DFT (r2SCAN) predicts that AuYSi (space group P63/mmc, hexagonal) has a density of 8.40 g/cm³, an energy above competing phases of -29 meV/atom, a cohesive energy of 4.99 eV/atom and a states at Fermi level of 0.44 per eV per atom.
r2SCAN+rVV10 predicts that a (0001)-oriented surface of CdBr (space group P-3m1, trigonal) has an ionization potential of 6.31 eV.